First-principles data

We ran HSE06 on Cd at the In position (CdIn) in a sheet of Br₃In₂P₃Si₂ (25% Cd) and found that its computed energy separation between the highest filled and lowest empty states is 0.000 eV.
When orthorhombic vanadium oxydifluoride (VOF₂) (Imm2) is calculated with BEEF-vdW, the largest atomic spin magnetic moment is 1.044 Bohr magnetons.
We ran r2SCAN on La5ZnPb3 (P63/mcm) and found that its B0 is 49 GPa.
We ran r2SCAN on a neutral Hg-on-Zn antisite (site 1 of 7) in HgZn7S8 (Cm) (32-atom cell) and found that its average outward displacement of the defect's nearest neighbors is 0.158 angstrom and its displacement d_max of the most displaced host atom is 0.201 angstrom.
When W at the Cr position (WCr) (12-fold site) in cubic C₆Cr₂₃ (Fm3̄m) (1 in 23) is calculated with MS0, the density of electronic states g(E) within roughly 0.4 eV on either side of the Fermi level is 0.740 states/eV per atom.
When the (110) surface of orthorhombic strontium orthostannate (Sr₂SnO₄) (Cmce) (5.2 Å film) is calculated with PBEsol, the electron affinity χ is 2.27 eV.
We ran r2SCAN on orthorhombic GaGe₃Ti₂ (Amm2) and found that its formation energy from the elements is -0.46 eV atom⁻¹.
When the monoclinic Ga₂InN₄Sc (010) surface (C2/m) (4.7 Å film) is calculated with HSE06, the computed energy band gap is 0.00 eV.
When the trigonal AgPt (0001) surface (P3̄m1) (9.5 Å film) is calculated with N12, the vacuum work function is 4.38 eV.
We ran r2SCAN on Ge at the Al position (GeAl) in cubic AlInZr₆ (Pm3̄) (1 in 4) and found that its ΔE_sub is -0.41 eV.
When orthorhombic Ag₄Zr (Immm) is calculated with PBEsol, the formation energy from the elements is -0.06 eV atom⁻¹.
When Zr3SiN (Cmcm) is calculated with r2SCAN, the formation energy from the elements is -1.31 eV atom⁻¹.